r2SCAN ΔSCF on r2SCAN+rVV10 geometries gives bare tetragonal SrTiO3(001), TiO2-ended (remark: its lab check passed, but had no case like this; the real surface's full reconstruction is left out; its calibration, in a metal, may not carry over) a core-level Sr 3d5/2 binding energy (interior line, about 4 Å deep, from the vacuum level, calibrated to one measured line) of 137.58 eV and a core-level Ti 2p3/2 binding energy (interior line, about 4 Å deep, from the vacuum level, calibrated to one measured line) of 462.10 eV.
PBEsol ΔSCF on r2SCAN+rVV10 geometries gives a Sr atom (bonded to 10 C) of gaseous bis(cyclopentadienyl)strontium (SrCp2) (isolated molecule) (remark: its lab check passed, but lacked some of these elements; its calibration, in a metal, may not carry over) a core-level Sr 3d5/2 binding energy (from the vacuum level, calibrated to one measured line) of 139.71 eV.